compound; case; functional; remark; ΔE_rem (minimum over sites found, any ligands supplied by the surface) [eV]
reconstructed clean β-Ga2O3(010) surface after adsorption of 7.3 H/nm²; removal of one surface atom as H2O(g), 1.37 nm² supercell; RPBE//r2SCAN+rVV10; "not checked against measurements; a rebuilt layer, which a real surface needn't reach; an upper bound"; 1.00
(010) surface of NiSi (indexed in Pnma with b as the shortest axis), initially clean, following adsorption of 14.2 fluorine atoms per nm²; removal of one surface atom as SiF4(g), 1.13 nm² supercell; rev-vdW-DF2//r2SCAN+rVV10; "not checked against measurements; a rebuilt layer, which a real surface needn't reach; an upper bound; the starting surface has a lower form"; 0.86
surface of amorphous Al2O3, initially clean, with HCl adsorbed at an areal density of 9.9 nm⁻²; removal of one surface atom as AlCl3(g), 1.11 nm² supercell; r2SCAN+rVV10; "not checked against measurements; a rebuilt layer, which a real surface needn't reach; an upper bound; one patch of a glass that a learned potential made"; 2.10
initially clean monoclinic HfO2(-111) with 3.1 × 10¹⁴ O atoms per cm² replaced, each by 2 Br atoms; removal of one surface atom as HfBr4(g), 1.31 nm² supercell; r2SCAN+rVV10; "not checked against measurements; an upper bound"; 6.16
Cl/Ru(0001) with 15.9 Cl atoms nm⁻² adsorbed on the originally clean surface; removal of one surface atom as RuCl4(g), 0.76 nm² supercell; RPBE//r2SCAN+rVV10; "not checked against measurements; a rebuilt layer, which a real surface needn't reach; an upper bound"; -0.46
HF-dosed β-Si3N4(0001) with 6.0 nm⁻² NH2 and 6.0 nm⁻² NH, at HF coverage 1.3 nm⁻²; removal of one surface atom as NH3(g), 1.50 nm² supercell; rev-vdW-DF2//r2SCAN+rVV10; "not checked against measurements; an upper bound"; 0.44
I/Ir(111) with 5.2 I atoms nm⁻² adsorbed on the originally clean surface; removal of one surface atom as IrI3(g), 0.76 nm² supercell; RPBE//r2SCAN+rVV10; "not checked against measurements; an upper bound"; 6.12
initially bare Si(100), with buckled dimers (p(2×2)), after adsorbing 1.7 F per nm²; removal of one surface atom as SiF2(g), 1.18 nm² cell; RPBE//r2SCAN+rVV10; "not checked against measurements; an upper bound"; 3.82
monolayer MoS2; removal of one surface atom as S(g), 1.40 nm² supercell; r2SCAN+rVV10; "not checked against measurements; an upper bound"; 6.11
initially bare Si0.5Ge0.5(100), with buckled dimers (p(2×2)), after adsorbing 3.3 HF per nm²; removal of one surface atom as GeF4(g), 1.23 nm² supercell; HSE06//r2SCAN+rVV10; "not checked against measurements; an upper bound; one random arrangement of the alloy"; 9.02
hydroxylated MgO(111), with 13.1 bridging OH per nm², after replacing 6.6 OH per nm² by Cl; removal of one surface atom as MgCl2(g), 0.92 nm² cell; HSE06//r2SCAN+rVV10; "not checked against measurements; an upper bound"; 2.65
hydroxylated (111) surface of bixbyite In2O3 with 3.4 bridging OH groups per nm², following adsorption of 4.5 HF per nm²; removal of one surface atom as InF3(g), 1.78 nm² supercell; HSE06//r2SCAN+rVV10; "not checked against measurements; a rebuilt layer, which a real surface needn't reach; an upper bound"; 4.83
AlN(10-10) slab, initially bare, with Cl surface coverage of 4.3 atoms per square nanometre; removal of one surface atom as AlCl3(g), 0.93 nm² supercell; RPBE//r2SCAN+rVV10; "not checked against measurements; a rebuilt layer, which a real surface needn't reach; an upper bound"; 4.91
Cl/Al(100) with 0.8 Cl atoms nm⁻² adsorbed on the originally clean surface; removal of one surface atom as Al(g), 1.27 nm² supercell; RPBE//r2SCAN+rVV10; "not checked against measurements; an upper bound"; 3.27
Br/Cu(111) with 13.7 Br atoms nm⁻² adsorbed on the originally clean surface; removal of one surface atom as CuBr2(g), 0.66 nm² supercell; RPBE//r2SCAN+rVV10; "not checked against measurements; a rebuilt layer, which a real surface needn't reach; an upper bound"; 1.10
rearranged hexagonal La2O3(0001) surface, hydroxylated with OH groups, with 5.0 F/nm² substituted one-for-one for OH; removal of one surface atom as LaF3(g), 1.20 nm² supercell; rev-vdW-DF2//r2SCAN+rVV10; "not checked against measurements; an upper bound"; 6.00
Cl/Ni(111) with 14.4 Cl atoms nm⁻² adsorbed on the originally clean surface; removal of one surface atom as Ni(g), 0.62 nm² supercell; r2SCAN+rVV10; "not checked against measurements; a rebuilt layer, which a real surface needn't reach; an upper bound; its electronic state is in doubt"; 5.10
fluorinated wurtzite ZnO(0001), with 5.6 bridging F per nm², after adsorbing 1.8 HF per nm²; removal of one surface atom as H2O(g), 1.08 nm² cell; RPBE//r2SCAN+rVV10; "not checked against measurements; a rebuilt layer, which a real surface needn't reach; an upper bound; the polar slab has an unscreened field"; 1.49
Cl/Ag(111) with 20.8 Cl atoms nm⁻² adsorbed on the originally clean surface; removal of one surface atom as AgCl(g), 0.86 nm² supercell; r2SCAN+rVV10; "not checked against measurements; a rebuilt layer, which a real surface needn't reach; an upper bound"; 2.47
4H-SiC(0001) with 1 ML of OH atop Si, after OH-to-F exchange at 12.2 sites per nm²; removal of one surface atom as SiF4(g), 0.98 nm² supercell; r2SCAN+rVV10; "not checked against measurements; a rebuilt layer, which a real surface needn't reach; an upper bound; on the hexagonally stacked one of this polytype's two terraces; the starting surface has a lower form"; 9.41
initially bare amorphous InGaZnO4 surface after substitution of 2 F for each of 6.0 O atoms per nm²; removal of one surface atom as ZnF2(g), 1.16 nm² supercell; rev-vdW-DF2//r2SCAN+rVV10; "not checked against measurements; an upper bound; one patch of a glass that a learned potential made"; 2.93
initially bare rutile TiO2(110), after adsorbing 1.7 HBr per nm²; removal of one surface atom as H2O(g), 1.15 nm² cell; RPBE//r2SCAN+rVV10; "not checked against measurements; an upper bound; sensitive to the slab's thickness"; 2.21
InP(110) slab, initially bare, with Cl surface coverage of 16.3 atoms per square nanometre; removal of one surface atom as PCl3(g), 1.47 nm² supercell; RPBE//r2SCAN+rVV10; "not checked against measurements; a rebuilt layer, which a real surface needn't reach; an upper bound"; -0.31
GaN(0001), with OH on three in four of the top Ga atoms and H2O on the rest, after replacing 2.9 OH per nm² by Cl; removal of one surface atom as GaCl3(g), 1.05 nm² cell; r2SCAN+rVV10; "not checked against measurements; an upper bound; the polar slab has an unscreened field; the starting surface has a lower form"; 7.24
structurally rearranged fluorine-bearing amorphous SiO2 that has adsorbed 4.1 HF molecules per square nanometer; removal of one surface atom as H2O(g), 1.45 nm² supercell; RPBE//r2SCAN+rVV10; "not checked against measurements; a rebuilt layer, which a real surface needn't reach; an upper bound; one patch of a glass that a learned potential made"; 0.23
initially bare GaAs(110), after adsorbing 17.7 Cl per nm²; removal of one surface atom as AsCl3(g), 1.35 nm² cell; HSE06//r2SCAN+rVV10; "not checked against measurements; a rebuilt layer, which a real surface needn't reach; an upper bound"; -0.38
TiN(111), with a full layer of O in the places of the next N, after adsorbing 6.5 Cl per nm²; removal of one surface atom as TiCl3(g), 0.93 nm² cell; RPBE//r2SCAN+rVV10; "not checked against measurements; a rebuilt layer, which a real surface needn't reach; an upper bound"; 0.76